Simulation summary

According to HSEsol, orthorhombic Ge2 Sn1 (1 0 0) [Imma, no. 74] (8.4 Å film, hydrogen-capped) (remark: doubtful: this k-mesh is coarse for a metal) has a conduction band minimum below the vacuum level of 3.46 eV.

According to HSE06+D3(BJ), rhombohedral Cl6 Na2 Zr1 [R-3, no. 148] (remark: doubtful: it includes the strain energy of another functional's geometry) has a ΔEf of -2.08 eV atom⁻¹. In experiments on Cl6 Na2 Zr1 (P-3m1), the formation enthalpy is -1835 kJ/mol (298 K).

At the hybrid DFT (HSE06) level, tetragonal Al3 Co1 Ru2 (1 0 0) [P4/nmm, no. 129] (6.2 Å film) (remark: doubtful) shows an electron work function of 4.86 eV.

According to hybrid DFT (HSE06), tetragonal Mg2 S1 Te1 (1 1 0) [I-42d, no. 122] (6.4 Å film) has a conduction band minimum below the vacuum level of 2.88 eV.

At the GW (G₀W₀@r2SCAN) level, a Ba_i^0 center in tetragonal Ba3 In2 O5 Se1 [P4/mmm, no. 123] (33-atom cell) shows a calculated widest band gap in the vicinity of the Fermi level of 1.565 eV and a calculated energy gap between occupied and unoccupied states of 0.924 eV.

According to DFT (PBEsol), a thin film exposing the (0001) face of As1 Te2 (about 11 Å thick) has an average DOS within approximately ±0.2 eV of the Fermi level of 1.125 states/eV per atom.

According to MACE-MPA-0 (machine-learned potential), orthorhombic Mo2 Sn1 V3 [Cmmm, no. 65] has a K0 of 182 GPa.

According to r2SCAN+rVV10, monoclinic Ge4 Ir2 Ni1 (1 1 0) [C2/m, no. 12] (10.1 Å film) (remark: doubtful: it includes the strain energy of another functional's geometry) has a surface energy of 1.72 J/m^2.

At the mBEEF level, a Cr_Pt center in tetragonal Mn1 Pt1 [P4/mmm, no. 123] (1 in 16) shows an average DOS within approximately ±0.4 eV of the Fermi level of 0.403 states/eV per atom, an electron spin polarization in an energy window around EF of 1.52 %, a M_tot per cell of 4.262 μ_B and a maximum site-projected spin moment of 3.951 μ_B.

According to DFT (PBEsol), an In_Ta center in TaV2 Laves phase [Fd-3m, no. 227] (1 in 8) has an average DOS within approximately ±0.4 eV of the Fermi level of 1.094 states/eV per atom.

At the hybrid DFT (HSE06) level, As substituting for Si (next to 3 Ge and 1 Si) in SnGe7Si4 [Pm] (12.5% As) shows a calculated energy gap between occupied and unoccupied states of 0.000 eV.

At the r2SCAN+rVV10 level, tetragonal In2 Ni4 Sr1 (1 0 1) [I4/mcm, no. 140] (11.0 Å film) shows an electron work function of 3.61 eV.

At the hybrid DFT (HSE06) level, a neutral Ga vacancy (4-fold site) in SrRu2IrGa4 [R-3m] (32-atom cell, from the pure elements) (remark: doubtful: it includes the strain energy of another functional's geometry) shows a formation energy E_f of 2.42 eV.

According to DFT (r2SCAN), rhombohedral Cu3 Sb1 [R-3m, no. 166] has a volume per atom of 14.4 Å³ per atom.

At the SevenNet-0+D3(BJ) (machine-learned potential) level, a Ca_Ti center in pseudobrookite-type Al2TiO5 (1 in 6) shows a ΔE_sub of 4.93 eV.

According to DFT (r2SCAN), Ag2AuGaF6 [C2/m] has a me* of 0.94 m₀.

According to OFR2, tetragonal Ru1 Si1 Y1 (1 0 0) [P4/nmm, no. 129] (18.7 Å film) (remark: doubtful: it includes the strain energy of another functional's geometry) has a surface energy of 1.82 J/m^2.

At the hybrid DFT (HSE06) level, a Va_As^0 center (site 5 of 5) in monoclinic As5 Ga1 In5 Sb1 [Cm, no. 8] (36-atom cell) shows a calculated widest band gap in the vicinity of the Fermi level of 0.624 eV and a calculated energy gap between occupied and unoccupied states of 0.000 eV.

According to hybrid DFT (HSE06), orthorhombic Ni2 Se1 Te1 Y7 [Imm2, no. 44] has an average DOS within approximately ±0.4 eV of the Fermi level of 0.640 states/eV per atom and a ΔH_mix relative to Y7Ni2Te2 (Imm2) and Y7Ni2Se2 (Imm2) of 1.771 meV/atom.

According to GFN1-xTB (tight binding), a Va_Se^0 center (next to 2 Ti and 1 W) in orthorhombic Mo1 Se8 Ti1 W2 [Pmm2, no. 25] (24-atom cell) (remark: doubtful: it relaxed to a cell whose proportions differ from the given one's by over 8%) has an average DOS within approximately ±0.4 eV of the Fermi level of 0.449 states/eV per atom.

According to BLYP, I substituting for Se in Cu2CdSnS2Se2 [Fmm2] (1 in 8) has a calculated widest band gap in the vicinity of the Fermi level of 0.330 eV and a calculated energy gap between occupied and unoccupied states of 0.000 eV.

According to DFT (PBEsol), tetragonal As1 Cu1 In2 S2 (1 0 0) [I-4m2, no. 119] (4.1 Å film) has a conduction band minimum below the vacuum level of 4.22 eV.

At the DFT-LDA level, the (10-11) surface of Ir3Zn2 [R-3m] (9.4 Å film) shows an average DOS within approximately ±0.2 eV of the Fermi level of 0.918 states/eV per atom.

At the DFT (r2SCAN) level, tetragonal Ca1 Mn1 Sb2 [P4/nmm, no. 129] (remark: not the ground state) shows a magnetic moment of 0.95 μB per atom.